First-principles data

| Formula | Symmetry | System | Method | Remark | Result |
|---|---|---|---|---|---|
| hydroxylated HfO2 (monoclinic) (-111), 2.3 terminal + 2.3 bridging OH/nm^2 | - | reaction (O)2Hf(NMe2)2* + H2O → (O)2Hf(NMe2)(OH)* + HNMe2 (co-reactant's ligand exchange; following O-H* + Hf(NMe2)4 → O-Hf(NMe2)3* + HNMe2 and then O-H* + O-Hf(NMe2)3* → (O)2Hf(NMe2)2* + HNMe2; the grafted Hf is bonded to four O of the surface), surface supercell of 1.31 nm² | r2SCAN+rVV10 | this method missed its lab check on barriers; the barrier may be largely the molecule's release from another site | activation barrier (from the adsorbed state) 0.83 eV; transition-state energy (relative to the separated reactants) -0.73 eV; reverse barrier (from the adsorbed products) 1.01 eV; overall barrier (largest rise from any state to a later one, desorption included) 1.25 eV |
| NiAl (nickel monoaluminide) | Pm-3m, cubic | surface step running in the [011] direction on the (100) facet with aluminum termination, unreconstructed single-layer step, from vicinal (3 -1 1) with terrace width 6.1 Å, most stable edge termination in PBEsol at midpoint chemical potentials, its lowest-coordinated atom being 7-fold coordinated Al, deficient by 1 Al per period relative to the bulk and terraces | PBEsol | - | lowering of the step energy by relaxation (per period) 188 meV; number of missing neighbours per period (within 2.98 Å, beyond the terraces') 4; step period 4.05 Å; step height 2.86 Å |
| Cu(110) surface carrying 11.2 adsorbed fluorine atoms per nm², with no termination before adsorption | - | removal of one surface atom as CuF2(g), cell area 0.72 nm² | r2SCAN+rVV10 | not checked against measurements; a rebuilt layer, which a real surface needn't reach; an upper bound | removal energy (at the easiest site found, with any ligands taken from the surface) 3.39 eV |
| aqueous half-reaction [RuOF4(H2O)] + 2 e⁻ ⇌ [RuF4(OH)2]²⁻ | - | - | ωB97M-V/SMD//B3LYP-D4 with 12 explicit outer waters | the method's mean absolute error on like measurements is 0.19 V; spin-contaminated | standard reduction potential vs SHE 2.07 V |
| SiH4 adsorbed on fluorinated hexagonal La2O3(0001), with 15.0 F per nm² | - | non-dissociative adsorption, θ = 0.83 nm⁻² | rev-vdW-DF2//r2SCAN+rVV10 | not checked against measurements; one of several forms of this termination; the surface is metastable, as it has a lower form | adsorption energy (negative if bound) -0.24 eV |
| H_O point defect in a-Al2O3 sandwiched by Ru(0001) contacts | - | 1.1 Å from the outermost atomic plane of the electrode at interface 1, coordinated by 2 Al and 1 Ru, 10.5×10¹³ cm⁻² | PBEsol | one site in one model; the defect moves or rebonds away from this site; only its sign was checked against measurements | shift of the electron barrier (positive if the effective work function rises) -0.47 eV |
| reactant complex of the gas-phase abstraction Ir(MeCp)(chd) + CH3 → Ir(cyclo[CH2CHCHCHCHCH])(MeCp) + CH4 | - | doublet; chd: 1,3-cyclohexadiene | r2SCAN-D4//ωB97X-D3(BJ) | not checked against measurements | enthalpy at 298 K relative to the separated reactants -3.9 kJ/mol |
| surface-hydroxylated m-ZrO2(-111) (4.5 OH_br/nm²) | - | N atom (bonded to 2 H and C, and to Zr of the surface; donating an H bond to O) of intact adsorbed aniline, areal coverage of 0.75 per square nanometer | r2SCAN on r2SCAN+rVV10 geometries | a bond of the surface opens | Bader charge of N (ground state) -1.34 e; Bader charge of N (with the core hole, counting its charge) -1.30 e; adsorbate's gain of Bader electrons with the core hole (which overstates the charge transfer) 0.19 |
| reaction Cu(cyclo[CCHCHCHCH])* → Cu* + cyclo[CCHCHCHCH]* on Al-terminated θ-CuAl2(001) | - | - | RPBE//rev-vdW-DF2 | the saddle has no imaginary mode on a rigid slab; the surface itself rearranges | activation barrier from the adsorbed reactant 0.15 eV |
| wurtzite GaN alloyed with Yb at 25% of the cation sites | - | zero pressure, one Ga36Yb12N48 SQS | r2SCAN | not checked against measurements | static permittivity perpendicular to c (at fixed strain) 10.48; static permittivity along c (at fixed strain) 12.70 |
| amorphous InGaZnO4 | - | O atom (bonded to 2 In and 1 Zn; to 2 In, 1 Ga and 1 Zn without the defect; 3.02 Å from the defect) at an O vacancy (charge +2; the missing O was bonded to 2 In and 1 Ga; nearest metals Ga at 2.4 Å, In at 2.5 Å, In at 2.5 Å, Ga at 3.0 Å and Zn at 3.1 Å) | r2SCAN | such values missed their lab check; a learned potential made the glass | quadrupole coupling C_Q of ¹⁷O 4.90 MHz; field-gradient asymmetry η 0.83 |
| gaseous SiF(SH)⁺ | - | doublet, cation of: fluoro(sulfanyl)silicon | ωB97X-D3(BJ) | - | zero-point energy 0.347 eV |
| zinc-blende boron phosphide | F-43m, cubic | fluorine at the phosphorus position, charge state 0, optimized geometry with off-center F, 1E20 defects/cc | r2SCAN + T-matrix and Boltzmann transport | this method missed its lab check | mean phonon-defect scattering rate from the force-constant change alone (1.5 THz) 0.24 ns⁻¹; mean phonon-defect scattering rate from the force-constant change alone (2 THz) 0.95 ns⁻¹; mean phonon-defect scattering rate from the force-constant change alone (3 THz) 21 ns⁻¹; mean phonon-defect scattering rate from the force-constant change alone (4 THz) 100 ns⁻¹; mean phonon-defect scattering rate from the force-constant change alone (6 THz) 130 ns⁻¹; mean phonon-defect scattering rate from the force-constant change alone (8 THz) 130 ns⁻¹ |
| O vacancy in amorphous In–Ga–Zn–O with a cation ratio In:Ga:Zn of 2:1:3 | - | - | HISS | a learned potential made the glass; not checked against measurements | standard deviation over samples of the long-range migration barrier from the deepest site (charge +2) 0.32 eV |
| 4H-SiC(0001):OH (1 OH per top Si) | - | band of the Si-O stretch of OH bonded to Si (mixed with the motion of the slab's own bonds; 2 modes per cell) at the reacting site before the step O-H* + SiMe3(NMe2) → O-SiMe3* + HNMe2, simulation cell of 1.0 nm² | PBEsol | an idealized termination | mean length of the stretching bonds 1.665 Å |
| As replacing Si at the Σ3 (112)[1-10] symmetrical tilt grain boundary in C1 CoSi2 | - | replacing Si at the most open boundary site, coverage of one solute atom per 1.04 nm² | r2SCAN | not checked against measurements | segregation energy from a substitutional site in bulk CoSi2 (negative if bound) -0.18 eV |
| the reaction CH3CH2OH* + F* → CH3CH2O* + HF* on Rh(111) | - | - | harmonic transition-state theory on RPBE//rev-vdW-DF2 | a lower minimum lies just before the saddle | log10 of the forward rate constant in s⁻¹ (200 °C, per site at unit coverages) 13.0; log10 of the forward rate constant in s⁻¹ (300 °C, per site at unit coverages) 13.1; log10 of the forward rate constant in s⁻¹ (400 °C, per site at unit coverages) 13.1 |
| amorphous SiO2 with 4.1 OH per 100 Å² of surface | - | reaction OH* + triazole → C2H2N3* + H2O (triazole = 1,2,4-triazole), supercell area of 1.45 nm² | r2SCAN+rVV10 | this method missed its lab check on barriers; one patch of a glass that a learned potential made; the slab has a lower form | activation barrier (from the adsorbed state) 1.36 eV; transition-state energy (relative to the separated reactants) 0.11 eV |
| gas-phase ion-pair formation e⁻ + Si(CH2Ph)Cl3 → SiCl3⁻ + CH2Ph⁺ + e⁻ | - | - | B2GP-PLYP-D3(BJ)//ωB97X-D3(BJ) | not checked against measurements | thermochemical threshold energy at 0 K 7.74 eV |
| isolated neutral F–Na diatomic system | - | lowest-lying electronic state obtained | scalar-relativistic r2SCAN | - | energy of the next electron configuration found above the lowest (0.45 Å apart) 0.45 eV; energy of the next electron configuration found above the lowest (0.5 Å apart) 0.60 eV; energy of the next electron configuration found above the lowest (0.6 Å apart) 0.89 eV; energy of the next electron configuration found above the lowest (0.9 Å apart) 0.96 eV; energy of the next electron configuration found above the lowest (1 Å apart) 0.36 eV |
| reaction Hhfac* → hfac* + H* on Ir(111) | - | Hhfac: hexafluoroacetylacetone (enol), hfac: hexafluoroacetylacetonate | r2SCAN+rVV10//rev-vdW-DF2 | the same calculation in rev-vdW-DF2 missed its lab check | activation barrier from the adsorbed reactant 0.82 eV; energy of the transition state relative to the gas-phase reactant -1.56 eV |
| interstitial oxygen in amorphous indium gallium zinc oxide (In:Ga:Zn = 3:2:1) | - | at a site where it rests at charge 0 as a peroxide ion, with O bonded to Zn at 2.10 Å, In at 2.13 Å, In at 2.37 Å, and O bonded to Ga at 2.08 Å, In at 2.27 Å, In at 2.58 Å, Fermi level at the conduction band minimum, against ½O2 | HISS | a learned potential made the glass; not checked against measurements, and a related check on crystals missed; one site in one model | formation energy (charge 0) 1.02 eV; formation energy (charge -2) -1.40 eV |
| Si40C44H60 model of a-SiC:H at 42 at% H | - | one Ne atom, transition state at the bottleneck of one cell, ring of 12 Si and 12 C atoms, centered 1.52 Å from the nearest atom of the unperturbed glass, shortest contact Ne–H 1.95 Å | r2SCAN+rVV10 | the glass is a bond-switching model | harmonic wavenumber of the guest with the glass held still (highest mode) 310 cm-1; harmonic wavenumber of the guest with the glass held still (2nd highest mode) 210 cm-1 |
| one Ru atom adsorbed on a freestanding 1H-MoS2 monolayer bearing one upper-surface V_S, at 4% biaxial tension | - | - | rev-vdW-DF2 on r2SCAN+rVV10 geometries | the same calculation in r2SCAN+rVV10 missed its lab check | binding energy (at its deepest site, against the free atom, positive if bound) 5.29 eV; energy relative to the free atom (at the transition state for passing through) -3.03 eV; energy relative to an adatom on the pristine sheet (at its deepest site) -1.88 eV; energy relative to an adatom on the pristine sheet (at the transition state for passing through) 0.37 eV |